First-principles data

## zincblende gallium arsenide, Ti in an interstitial position, net spin 2 μB at charge +2 and 3 μB at charge +1
HSE06 results
remark: such energies were too low in their lab check
vertical emission energy if radiative (electron capture at charge +2): 0.65 eV
vertical photoionization energy (electron release from charge +1): 0.87 eV
vertical emission energy if radiative (hole capture at charge +1): 0.48 eV
vertical photoionization energy (hole release from charge +2): 0.70 eV

## IGZO (InGaZnO4) (space group P2/m), substitutional N on the O site adjacent to substitutional Sn on the In site, with its cations ordered, on the In site with 6 O neighbours at a mean 2.19 Å and the O site with 3 In + 1 Zn neighbours at a mean 2.12 Å, net spin 2 μB at charge +2 and 1 μB at charge +1, in a metastable form at charge +1
DD-r2SCAN results
remark: one charge is never the lowest (negative U); the pair isn't bound at some charges; such values missed their lab check
vertical emission energy if radiative (electron capture at charge +2): 1.90 eV
vertical photoionization energy (electron release from charge +1): 4.03 eV
vertical photoionization energy (hole release from charge +2): 2.18 eV

## zincblende zinc sulfide (space group F-43m), substitutional Ti on the Zn site, net spin 0 μB at charge +2 and 1 μB at charge +1
DD-r2SCAN results
remark: such values missed their lab check
vertical emission energy if radiative (electron capture at charge +2): 2.60 eV
vertical photoionization energy (electron release from charge +1): 3.62 eV
vertical emission energy if radiative (hole capture at charge +1): 0.31 eV
vertical photoionization energy (hole release from charge +2): 1.33 eV

## wurtzite AlN (space group P63mc), Ag on Al's site, net spin 2 μB at charge 0 and 1 μB at charge -1
DD-r2SCAN results
remark: such values missed their lab check
vertical emission energy if radiative (electron capture at charge 0): 3.89 eV
vertical photoionization energy (electron release from charge -1): 4.98 eV
vertical emission energy if radiative (hole capture at charge -1): 1.67 eV
vertical photoionization energy (hole release from charge 0): 2.75 eV

## cubic yttrium oxide (space group Ia-3), substitutional Cl on the O site, net spin 0 μB at charge +1 and 1 μB at charge 0
HSE06 results
remark: the host also self-traps holes; such energies were too low in their lab check
vertical emission energy if radiative (hole capture at charge 0): 3.58 eV

## bixbyite In2O3 (space group Ia-3), interstitial N, net spin 1 μB at charge +4 and 0 μB at charge +3, in a metastable form at charge +3
HSE06 results
remark: the same atoms are lower as another defect; such energies were too low in their lab check
vertical emission energy if radiative (electron capture at charge +4): 0.42 eV

## beta-gallium oxide (space group C2/m), vacancy on the Ga sublattice adjacent to H in an interstitial position, on the Ga site with 4 O neighbours at a mean 1.84 Å, net spin 1 μB at charge -1 and 0 μB at charge -2, in a metastable form at charge -2
r²SCAN results
remark: such energies were too low in their lab check
vertical emission energy if radiative (electron capture at charge -1): 0.49 eV
vertical photoionization energy (electron release from charge -2): 2.55 eV

## cubic diamond (carbon), substitutional Pt dopant, net spin 0 μB at charge +2 and 1 μB at charge +1
HSE06 results
remark: such energies were too low in their lab check
vertical emission energy if radiative (electron capture at charge +2): 3.85 eV
vertical photoionization energy (electron release from charge +1): 4.40 eV
vertical emission energy if radiative (hole capture at charge +1): 0.90 eV
vertical photoionization energy (hole release from charge +2): 1.44 eV

## 4H-silicon carbide, substitutional P on the C site adjacent to a vacancy on the C sublattice, on the hexagonal site of C and the quasi-cubic site of C, net spin 0 μB at charge +1 and 1 μB at charge 0
HSE06 results
remark: one charge is never the lowest (negative U); such energies were too low in their lab check
vertical emission energy if radiative (electron capture at charge +1): 0.34 eV
vertical photoionization energy (electron release from charge 0): 1.50 eV
vertical emission energy if radiative (hole capture at charge 0): 1.64 eV
vertical photoionization energy (hole release from charge +1): 2.80 eV

## baddeleyite-type hafnium oxide, substitutional C on the O site adjacent to substitutional Si on the Hf site, on the O site with 4 Hf neighbours at a mean 2.20 Å, net spin 0 μB at charge 0 and 1 μB at charge -1
HSE06 results
remark: it has rearranged away from the named sites; one charge is never the lowest (negative U); a lower electronic state was found; the host also self-traps holes; such energies were too low in their lab check
vertical emission energy if radiative (hole capture at charge -1): 1.28 eV

## hexagonal La2O3 (space group P-3m1), vanadium (V, which isn't a vacancy) on La's site, net spin 1 μB at charge +3 and 0 μB at charge +2
HISS results
remark: such values missed their lab check
vertical emission energy if radiative (electron capture at charge +3): 3.59 eV

## c-silicon, substitutional B dopant adjacent to a substitutional Ga dopant, net spin 1 μB at charge -1 and 0 μB at charge -2
HSE06 results
remark: the pair isn't bound at some charges; such energies were too low in their lab check
vertical emission energy if radiative (electron capture at charge -1): 0.52 eV
vertical photoionization energy (hole release from charge -1): 0.62 eV

## alpha-alumina (space group R-3c), substitutional Y on the Al site adjacent to a vacancy on the O sublattice, net spin 1 μB at charge +1 and 0 μB at charge 0
HSE06 results
remark: such energies were too low in their lab check
vertical emission energy if radiative (electron capture at charge +1): 2.39 eV
vertical photoionization energy (electron release from charge 0): 5.27 eV
vertical emission energy if radiative (hole capture at charge 0): 2.84 eV
vertical photoionization energy (hole release from charge +1): 5.73 eV

## magnesium oxide (MgO) (space group Fm-3m), substitutional Au on the Mg site, net spin 0 μB at charge +3 and 1 μB at charge +2
DD-r2SCAN results
remark: such values missed their lab check
vertical emission energy if radiative (electron capture at charge +3): 5.25 eV
vertical photoionization energy (hole release from charge +3): 3.37 eV

## monoclinic zirconia, substitutional vanadium on the Zr site, net spin 1 μB at charge +2 and 0 μB at charge +1
r²SCAN results
remark: the same atoms are lower as another defect; one charge would lose its carrier to a band; such energies were too low in their lab check
vertical emission energy if radiative (electron capture at charge +2): 3.31 eV

## HfZrO4 (space group Pc), C on O's site next to interstitial H, on the O site with 1 Hf + 2 Zr neighbours at a mean 2.11 Å, net spin 0 μB at charge +3 and 1 μB at charge +2, in a metastable form at charge +2
DD-r2SCAN results
remark: it has rearranged away from the named sites; one charge is never the lowest (negative U); the host also self-traps holes; such values missed their lab check
vertical emission energy if radiative (hole capture at charge +2): 0.64 eV
vertical photoionization energy (hole release from charge +3): 5.81 eV